DFT results

F⁻ + Ta channel in DEA to gaseous TaF by PBE0-D3(BJ)//ωB97X-D3(BJ) (remark: not checked against measurements; includes a large, rough spin-orbit shift; an atom's spin-orbit lowering may be too small) => reaction threshold energy from thermochemistry at 0 K 2.66 eV
gas-phase DI channel e⁻ + ReO2Cl → 2e⁻ + ReO2⁺ + Cl by r2SCAN-D4//ωB97X-D3(BJ) (remark: not checked against measurements; a ground state's spin is unsure) => reaction threshold energy from thermochemistry at 0 K 13.98 eV
tetragonal P42/nmc Hf0.5Zr0.5O2 with B substituting 6.25% of the cation sites and charge-compensating vacancies on 1.56% of the O sites, cell and ions relaxed to zero stress, single Hf15Zr15B2O63 SQS cell by DFT-HSE06 (remark: not checked against measurements; the tetragonal cell is distorted, and is tetragonal only on average) => calculated band gap (counting any defect levels) 5.59 eV
splitting of chemisorbed SiI3OCH3 into adsorbed SiI2OCH3 and an iodine adatom on Si-terminated TaSi2(10-12) by rev-vdW-DF2 (remark: not checked against measurements; the surface itself rearranges) => ΔE of reaction with adsorbates at infinite separation -1.79 eV